First-principles data

dissociative attachment (e + SnCl → Sn + Cl⁻, gas phase) | PBE0-D3(BJ)//ωB97X-D3(BJ) (remark: not checked against measurements; an atom's spin-orbit lowering may be too small) | thermochemical reaction threshold ΔE(0 K): 0.37 eV
gas-phase DEA reaction MoOF2 + e⁻ → MoF2 + O⁻ | ωB97M-V//ωB97X-D3(BJ) (remark: not checked against measurements) | thermochemical reaction threshold ΔE(0 K): 5.17 eV
gas-phase DEA reaction SiHBr2 + e⁻ → SiHBr + Br⁻ | CCSD(T)//ωB97X-D3(BJ) (remark: not checked against measurements) | thermochemical reaction threshold ΔE(0 K): -0.70 eV
the gas-phase dissociative electron attachment e⁻ + As(NMe2) → As⁻ + NMe2 | B2GP-PLYP-D3(BJ)//ωB97X-D3(BJ) (remark: not checked against measurements; a ground state's spin is unsure) | thermochemical reaction threshold ΔE(0 K): 1.51 eV
the gas-phase dissociative ionization e⁻ + GeH2(NH3) → GeH2⁺ (as loosely held pieces) + NH3 + 2 e⁻ | r2SCAN-D4//ωB97X-D3(BJ) (remark: not checked against measurements) | thermochemical reaction threshold ΔE(0 K): 9.92 eV
gas-phase dissociative ionization e⁻ + GaH(OtBu) → GaH⁺ + OtBu + 2 e⁻ | B2GP-PLYP-D3(BJ)//ωB97X-D3(BJ) (remark: not checked against measurements) | thermochemical reaction threshold ΔE(0 K): 10.91 eV
gas-phase dissociative electron attachment e⁻ + GeH2MeCl → GeHMeCl + H⁻ | r2SCAN-D4//ωB97X-D3(BJ) (remark: not checked against measurements) | thermochemical reaction threshold ΔE(0 K): 2.71 eV
ionizing collision of an electron with a free WCl2Br molecule producing WClBr + Cl⁺ + 2e | PBE0-D3(BJ)//ωB97X-D3(BJ) (remark: not checked against measurements; a ground state's spin is unsure) | thermochemical reaction threshold ΔE(0 K): 17.40 eV
the gas-phase dissociative ionization e⁻ + Ni(OH)2 → Ni(OH) + OH⁺ + 2 e⁻ | ωB97M-V//ωB97X-D3(BJ) (remark: not checked against measurements) | thermochemical reaction threshold ΔE(0 K): 17.00 eV
gas-phase dipolar dissociation e⁻ + GaBr3(C2H4) → GaBr3⁻ + C2H4⁺ + e⁻ | ωB97M-V//ωB97X-D3(BJ) (remark: not checked against measurements) | thermochemical reaction threshold ΔE(0 K): 8.61 eV
gas-phase dissociative electron attachment e⁻ + InH3(NCMe) → InH3⁻ + MeCN, NCMe: acetonitrile | B2GP-PLYP-D3(BJ)//ωB97X-D3(BJ) (remark: not checked against measurements) | thermochemical reaction threshold ΔE(0 K): 0.09 eV
the gas-phase dissociative electron attachment e⁻ + c-C5HF7 → C5HF6⁻ (SMILES F[C]1C(F)=CC(F)(F)C1(F)F) + F, parent molecule: 1,3,3,4,4,5,5-heptafluorocyclopentene | PBE0-D3(BJ)//ωB97X-D3(BJ) (remark: not checked against measurements) | thermochemical reaction threshold ΔE(0 K): 2.29 eV
SH⁻ + AlCl2 fragmentation channel in DEA to gaseous AlCl2(SH) | r2SCAN-D4//ωB97X-D3(BJ) (remark: not checked against measurements) | thermochemical reaction threshold ΔE(0 K): 1.65 eV
gas-phase DEA process e⁻ + Ir(OH) → Ir + OH⁻ | B2GP-PLYP-D3(BJ)//ωB97X-D3(BJ) (remark: not checked against measurements) | thermochemical reaction threshold ΔE(0 K): 1.57 eV
the gas-phase dissociative ionization e⁻ + ZnH(iPr) → Zn(iPr) + H⁺ + 2 e⁻ | r2SCAN-D4//ωB97X-D3(BJ) (remark: not checked against measurements) | thermochemical reaction threshold ΔE(0 K): 16.75 eV
ionizing collision of an electron with a free CF3COF molecule producing CF2CFO + F⁺ + 2e, parent molecule: trifluoroacetyl fluoride | PBE0-D3(BJ)//ωB97X-D3(BJ) | thermochemical reaction threshold ΔE(0 K): 22.14 eV